First-principles data

Calculations on I4/mcm Nb5Si3(100) on I4/mcm Fe2B(001) with r²SCAN+rVV10 yield a W_sep of 4.41 J/m², a shortest distance across the interface of 2.09 Å and a work function difference (Nb5Si3 minus Fe2B) of -0.88 eV.